Within rev-vdW-DF2, GeSSe (#14) is found to have an electron band mass of 0.53 mₑ.
Within r2SCAN+D3(BJ), Hf at the Ti position in In<sub>3</sub>Rh<sub>2</sub>Ti<sub>3</sub> (#189) (1/9 substitution) is found to have a DOS within ~0.4 eV of E<sub>F</sub> of 0.559 states/eV per atom.
Br at the S position (3-fold site) in HfCuTlS<sub>3</sub> (#63) (1/18 substitution) was studied in r2SCAN meta-GGA, where its substitution energy equals 0.86 eV.
Within HSE06 hybrid DFT, Lu at the Sc position (site 2 of 3) in ordered Sc<sub>0.375</sub>In<sub>0.25</sub>Al<sub>0.375</sub>N (#156) (Lu doping level: 8.33%) is found to have a cell length a of 3.368 Å, a lattice parameter c of 21.45 Å, an average of the 4 shortest interatomic distances from the doping site of 2.139 Å and a ΔV/V (per-atom volumes) of 0.592 %.